Simulation summary

When Al2TaW (Cmmm, orthorhombic) is calculated with SevenNet-0 (machine-learned potential) (remark: doubtful: it relaxed to a cell whose proportions differ from the given one's by over 8%; without LO-TO splitting), the highest Γ-point phonon frequency is 320 1/cm.

When Zr3Sb (Pm-3m) is calculated with rSCAN, the volume is 22.0 Å3/atom.

When In2ScYN4 (P4/mmm, tetragonal) is calculated with HSE, the volume is 12.8 Å3/atom.

We ran r²SCAN on CuBiO4 (Cmmm, orthorhombic) (-0.5% biaxial strain parallel to (001)) and found that its maximum first-shell bond length around oxygen is 2.342 Å and its strain perpendicular to the (001) plane is 0.416 %.

When GaAgCuBO4 (I-4, tetragonal) is calculated with GGA-PBEsol, the DOS within ~0.2 eV of EF is 0.515 states/eV per atom.

When In3Ta2HfTi6 (Cmmm, orthorhombic) is calculated with HSE, the DOS within ~0.4 eV of EF is 0.714 states/eV per atom.

We ran DFT-LDA on KPbIrH6 (P3m1) and found that its formation energy is -0.34 eV/atom.

We ran GGA-PBEsol on Pb2K4S2TeSe (Pm, monoclinic) and found that its volume is 36.9 Å3/atom.

We ran DFT-LDA on Ge3Se4O2 (P1) (+2.4% biaxial strain in the (010) plane) and found that its theoretical minimum direct band gap is 1.246 eV.

We ran MS-B86bl on CdLa2Si (Pmmm, orthorhombic) and found that its DOS within ~0.2 eV of EF is 0.691 states/eV per atom.

When NaKInGaF6 (F-43m) is calculated with HSE, the volume is 14.8 Å3/atom.

When RbK2TlBr4 (P2/m) (+2.4% biaxial strain in the (001) plane) is calculated with r²SCAN, the a-axis lattice constant is 8.389 Å, the b lattice parameter is 4.848 Å, the c lattice constant is 8.047 Å, the D_calc is 3.721 g/cm^3, the average distance from each atom to its closest neighbor is 3.345 Å and the shortest Rb–X distance (X in the first shell) is 3.429 Å.